Computed values

With r²SCAN+rVV10, we obtain for the Zn_3 cluster on a 1T-SnS2 monolayer (lowest-energy isomer identified, without surface reaction) (remark: this method missed its lab check; the flat form isn't level) a formation energy per atom relative to the bulk metal of 0.85 eV and an Eb = (E_slab + n E_atom − E_cluster/slab)/n of 0.83 eV. Calculations on Cl at a subsurface interstitial site of Si-terminated IrSi(011) (axes b < a < c, 1.3 Cl atoms/nm², most stable site up to 2.15 Å deep) with rev-vdW-DF2 (remark: a host atom moved far off its site; metastable, as a structure with a displaced host atom lies over 1 eV lower) yield a maximum host-atom displacement Δr_max of 1.45 Å and an energy penalty for host lattice deformation of 4.36 eV. With PBEsol ΔSCF on r²SCAN+rVV10 geometries, we obtain for an O atom (in C4H12O4Ti; bonded to C and Ti; accepting an H bond from O) of reacted Ti(OMe)4 (turned into C4H13O5Ti (with OH from the slab, on Si)) on Si(100)-(2×1) with every dimer capped by one OH and one H, the OH groups aligned on one side of the row (at a coverage of 0.85/nm²) (remark: not checked against measurements; the surface is metastable, as it has a lower form; other products may be lower) a core-level O 1s binding-energy shift (relative to O bonded to C and Ti in gaseous Ti(OMe)4) of -1.24 eV. Calculations on the reaction Mg(acnac)2* → Mg vacancy + Mg(acnac)2(g) (acnac = 4-iminopent-2-en-2-olate) at a top Mg atom (originally bonded to 5 F) on MgF2(110) slab (1.58 nm² slab cell) with r²SCAN+rVV10 (remark: not checked against measurements; a state may be metastable) yield a desorption energy (E_des) of the etch product of 4.24 eV. With r²SCAN+rVV10, we obtain for the etch step *AsH + HCl(g) → Cl (on 1 Ga) + *AsH-H (HCl splitting its H-Cl bond) on GaAs(110), with one OH on each top Ga and one H on each top As (1.35 nm² cell) (remark: not checked against measurements; the surface is metastable, as it has a lower form) a reaction energy from the separated reactants to the product of -0.19 eV. Calculations on the recoil ejection of AlF from the surface of a-Al2O3 with OH (reconstructed) + 3.6 HF nm⁻² (E_kick = 24.94 eV away from the surface along its normal, on AlF as a whole incl. bridging ligands, single run, 5 Al-O and 1 F-Al anchoring bonds, Al 3.63 Å below the topmost atom, 1.11 nm² cell, 0 K, fragment tracked as kicked atoms with attached ligands, dissociated ones removed) with r²SCAN molecular dynamics (remark: a learned potential made the glass) yield a Δz(t = 52.89 fs) of the outgoing fragment of 3.55 Å, a Δz(t = 68.97 fs) of the outgoing fragment of 4.02 Å, a Δz(t = 90.73 fs) of the outgoing fragment of 4.50 Å and a Δz(t = 127.37 fs) of the outgoing fragment of 5.01 Å. With HSE06 on r²SCAN+rVV10 geometries, we obtain for wurtzite AlN with Sr on 12.5% of the cation sites and Zr on 12.5% of the cation sites (stress-free, one quasi-random Al36Sr6Zr6N48 cell) (remark: this method missed its lab check) a calculated bandgap (counting any defect levels) of 2.25 eV. Calculations on Al(C2H5)Cp adsorbed on Al-terminated Ni2Al3(10-11) with rev-vdW-DF2 (remark: an adsorbate's ring lies on the surface, and has nearly left its metal) yield a nearest-neighbor distance from adsorbate Al to surface Al of 2.55 Å, a shortest C–Al bond length between adsorbate and surface of 2.09 Å, a length of the longest Al-C bond within the adsorbed species of 2.38 Å and a maximum C-C bond length within the adsorbate of 1.56 Å. With detailed balance with unit sticking on RPBE//rev-vdW-DF2, we obtain for Al(C2H5)2Cp adsorbed on Al-terminated NiAl(100) (remark: the same calculation in rev-vdW-DF2 missed its lab check on binding energies; an adsorbate's ring lies on the surface, and has nearly left its metal) a log10 of the thermal desorption rate constant k_des in s⁻¹ at 200 °C of 8.0, a log10 of the thermal desorption rate constant k_des in s⁻¹ at 300 °C of 10.2 and a log10 of the thermal desorption rate constant k_des in s⁻¹ at 400 °C of 11.7. With HSE06//r²SCAN+rVV10, we obtain for Pd_1 on monolayer MoSe2 (remark: the same calculation in r2SCAN+rVV10 missed its lab check on barriers) a hopping barrier along the easiest diffusion direction of 0.320 eV. With collision-limit rate theory on ωB97M-V//ωB97X-D3(BJ), we obtain for the protolytic elimination of HBr from TiHBr3 + H2 to form TiH2Br2 in the gas phase (remark: this method missed its lab check on rates; no saddle was found, and the real rate may be far lower) a log10 rate constant (upper bound, cm3 molecule-1 s-1, 100 °C, high-P limit) of -32.3, a log10 rate constant (upper bound, cm3 molecule-1 s-1, 200 °C, high-P limit) of -27.0, a log10 rate constant (upper bound, cm3 molecule-1 s-1, 300 °C, high-P limit) of -23.6 and a log10 rate constant (upper bound, cm3 molecule-1 s-1, 400 °C, high-P limit) of -21.2. With r2SCAN, we obtain for an extra Ge atom in amorphous Ta39Al14N47 (relaxed from the largest voids, mean over sites) (remark: a learned potential made the glass) a Bader partial charge of germanium at rest, not at the saddle point of -0.37 e, a V_Bader(Ge) at the energy minimum of 17.7 Å^3, a Ge magnetic moment at the energy minimum of 0 Bohr magnetons and a shortest Ge–X distance (X = any atom), relaxed geometry of 2.22 Å. Calculations on the complex formed by a B atom occupying a Si lattice site and a Cl atom occupying a C lattice site (B_Si–Cl_C) in 4H-SiC (P63mc) (4H polytype, charge -1, spin 1/2, on the hexagonal site of C and the quasi-cubic site of Si, about C1 symmetry, nucleus: C with 4 Si at 1.83 to 1.90 Å, 1.83 Å from the atom with the most spin) with DD-PBE0 on HSE06 geometries yield a ¹³C Fermi contact term a of 21.7 MHz, a ¹³C anisotropic hyperfine parameter b (A∥ = a + 2b) of 2.19 MHz and a Voronoi spin population of the atom of 0.033 electrons. Calculations on the reaction HfH(cyclo[CCHCHCHCH])Cp(NH)Cl* → HfHCp(NH)Cl* + cyclo[CCHCHCHCH]* on Hf/N-terminated HfN(100) with rev-vdW-DF2 (remark: this method missed its lab check; the saddle has no imaginary mode on a rigid slab) yield a reaction barrier measured from the adsorbed reactant of 1.72 eV. Calculations on the etch step (*O)2HfF2 + HF(g) + H2O(g) → (*O)HfF3 + *OH + H2O(g) (HF breaking the Hf-O back bond, with H2O as the proton's relay; once the site has reacted with 1 HF; Hf in place of the reacting Si atom; the site also has a dative bond to *OH) on α-cristobalite SiO2(101) slab terminated by 4.9 single Si–OH groups per nm² of surface (A_cell = 1.63 nm²) with r²SCAN+rVV10 (remark: not checked against measurements; the path runs on past a lower adduct) yield an energy of reaction for infinitely separated reactants and products of -0.65 eV, an energy change on forming the adsorbed products from the separated reactants of -1.20 eV and an E_des of the gaseous product of 0.55 eV. With r²SCAN+rVV10+SOC, we obtain for nitrogen adatom on a single layer of MoSi2N4 in vacuum, with no substrate (remark: such values missed their lab check) a charge-state transition level (+/0) referenced to the VBM of -0.18 eV, a charge-state transition level (+/0) under the CBM of 2.09 eV, a charge-state transition energy E(+1/0) on the absolute vacuum scale of -5.66 eV, a charge-state transition level (0/−) referenced to the VBM of 0.85 eV, a charge-state transition level (0/−) under the CBM of 1.06 eV and a charge-state transition energy E(0/-1) on the absolute vacuum scale of -4.63 eV.